DFT results

At the LAK with a full core hole on r2SCAN geometries level, an O atom (neighbours Ga at 1.78 Å (which has 4 O), Zn at 2.02 Å (4 O), In at 2.18 Å (5 O); 2.22 Å from the defect) at an O vacancy (charge +2; the missing O was bonded to 2 In and 1 Ga; nearest metals In at 2.5 Å, In at 2.6 Å, Ga at 2.6 Å, Ga at 3.2 Å and Zn at 3.2 Å) in a-InGaZnO4 obtained at a quenching rate of 3 K ps⁻¹ (1 eV broadening, energy scale calibrated to ZnO's measured peak) (remark: such values missed their lab check; a learned potential made the glass) shows an onset of the O K-edge absorption (where the cross-section reaches 0.25 Mb) of 531.46 eV, a centroid of the O K-edge absorption (over 528 to 548 eV) of 538.42 eV, a peak energy of the O K-edge absorption (1st of 3 peaks) of 533.9 eV, a peak energy of the O K-edge absorption (2nd of 3 peaks) of 536.6 eV and a peak energy of the O K-edge absorption (3rd of 3 peaks) of 538.3 eV.